DFT results

(2,4-dimethylpentadienyl)(ethylcyclopentadienyl)ruthenium adsorbed on bare W(110), 0.88 intact molecules per nm²; vdW-DF2 (remark: partly dissociated, with a bond stretched by over 18%); shortest adsorbate–surface Ru–W distance 2.50 Å